Formula & Symmetry & Method & Remark & Lowest plasmon energy ħω_p (highest-conductivity or averaged polarization) [eV] \\
\hline
ordered In₀.₅Ga₀.₅Bi & No. 115 & r2SCAN+rVV10, for the best-conducting or the mean polarisation & above a zero of ε1 at 0.86 eV that is too damped to count & 13.20 \\